Calculated properties

Formula, Symmetry, Method, Result
B3 C2 Y2, Cmmm, r²SCAN, centroid of the Y-projected phonon DOS 176 1/cm; centroid of the B-projected phonon DOS 577 1/cm; centroid of the C-projected phonon DOS 639 1/cm
Cu4 S4 Ti1, I-42m, r²SCAN, centroid of the Cu-projected phonon DOS 123 1/cm; centroid of the Ti-projected phonon DOS 301 1/cm; centroid of the S-projected phonon DOS 271 1/cm
Zn3MnF8, Cm, r2SCAN+U, centroid of the Zn-projected phonon DOS 188 1/cm; centroid of the Mn-projected phonon DOS 208 1/cm; centroid of the F-projected phonon DOS 270 1/cm
SrCaTe4, P4/nbm, r2SCAN+rVV10, centroid of the Sr-projected phonon DOS 105 1/cm; centroid of the Ca-projected phonon DOS 148 1/cm; centroid of the Te-projected phonon DOS 93 1/cm
Co3 Mg1 Ni1 O8, R-3m, r2SCAN+U, centroid of the Mg-projected phonon DOS 340 1/cm; centroid of the Ni-projected phonon DOS 219 1/cm; centroid of the Co-projected phonon DOS 349 1/cm; centroid of the O-projected phonon DOS 472 1/cm
Bi2CrO6, Aea2, r²SCAN, centroid of the Bi-projected phonon DOS 90 1/cm; centroid of the Cr-projected phonon DOS 427 1/cm; centroid of the O-projected phonon DOS 386 1/cm
B16 Co5, Pmma, r²SCAN, centroid of the Co-projected phonon DOS 248 1/cm; centroid of the B-projected phonon DOS 637 1/cm
La3 O1 Zn1, Imma, r2SCAN+rVV10, centroid of the La-projected phonon DOS 93 1/cm; centroid of the Zn-projected phonon DOS 99 1/cm; centroid of the O-projected phonon DOS 319 1/cm
vanadium(IV) sulfate, C2/m, r2SCAN+U+rVV10, centroid of the V-projected phonon DOS 298 1/cm; centroid of the S-projected phonon DOS 645 1/cm; centroid of the O-projected phonon DOS 515 1/cm
Cr1 O6 Ru1 Sn1, P42nm, r2SCAN+U, centroid of the Cr-projected phonon DOS 303 1/cm; centroid of the Sn-projected phonon DOS 203 1/cm; centroid of the Ru-projected phonon DOS 265 1/cm; centroid of the O-projected phonon DOS 465 1/cm
SnS2, Fd-3m, r²SCAN, centroid of the Sn-projected phonon DOS 137 1/cm; centroid of the S-projected phonon DOS 246 1/cm
Be3 Mn4 O12 Se1 Si3, P-43n, r2SCAN+U, centroid of the Be-projected phonon DOS 669 1/cm; centroid of the Mn-projected phonon DOS 189 1/cm; centroid of the Si-projected phonon DOS 595 1/cm; centroid of the O-projected phonon DOS 517 1/cm; centroid of the Se-projected phonon DOS 143 1/cm
LaV3O9, C2221, r²SCAN, centroid of the La-projected phonon DOS 117 1/cm; centroid of the V-projected phonon DOS 406 1/cm; centroid of the O-projected phonon DOS 415 1/cm
calcite CaCO3, R-3c, r²SCAN, centroid of the Ca-projected phonon DOS 215 1/cm; centroid of the C-projected phonon DOS 1010 1/cm; centroid of the O-projected phonon DOS 497 1/cm
Ga2 Ge1 Te1, I-42d, r2SCAN+rVV10, centroid of the Ga-projected phonon DOS 158 1/cm; centroid of the Ge-projected phonon DOS 184 1/cm; centroid of the Te-projected phonon DOS 113 1/cm
Ca1 Mn1 O1 S1, Cmc21, r²SCAN, centroid of the Ca-projected phonon DOS 198 1/cm; centroid of the Mn-projected phonon DOS 178 1/cm; centroid of the O-projected phonon DOS 392 1/cm; centroid of the S-projected phonon DOS 226 1/cm
cesium hexatantalate, I4/m, r²SCAN, centroid of the Cs-projected phonon DOS 61 1/cm; centroid of the Ta-projected phonon DOS 179 1/cm; centroid of the O-projected phonon DOS 437 1/cm
Al16 Hf6 Pt7, Fm-3m, r²SCAN, centroid of the Hf-projected phonon DOS 116 1/cm; centroid of the Pt-projected phonon DOS 111 1/cm; centroid of the Al-projected phonon DOS 297 1/cm
zirconium selenite, P21/c, r²SCAN, centroid of the Zr-projected phonon DOS 219 1/cm; centroid of the Se-projected phonon DOS 258 1/cm; centroid of the O-projected phonon DOS 419 1/cm
iron uranate, Pca21, r2SCAN+U, centroid of the Fe-projected phonon DOS 198 1/cm; centroid of the U-projected phonon DOS 155 1/cm; centroid of the O-projected phonon DOS 371 1/cm
Ge1 Ru2 Ti1, Fm-3m, r²SCAN, centroid of the Ru-projected phonon DOS 193 1/cm; centroid of the Ti-projected phonon DOS 259 1/cm; centroid of the Ge-projected phonon DOS 191 1/cm
Mg1 Sb2 Se4, C2/m, r2SCAN+rVV10, centroid of the Mg-projected phonon DOS 211 1/cm; centroid of the Sb-projected phonon DOS 108 1/cm; centroid of the Se-projected phonon DOS 128 1/cm
olivine iron phosphate, -, r2SCAN+U, centroid of the Fe-projected phonon DOS 247 1/cm; centroid of the P-projected phonon DOS 632 1/cm; centroid of the O-projected phonon DOS 519 1/cm
Cd1 Cu2 S2 Se2 Sn1, Fmm2, r²SCAN, centroid of the Cu-projected phonon DOS 110 1/cm; centroid of the Cd-projected phonon DOS 97 1/cm; centroid of the Sn-projected phonon DOS 139 1/cm; centroid of the Se-projected phonon DOS 153 1/cm; centroid of the S-projected phonon DOS 252 1/cm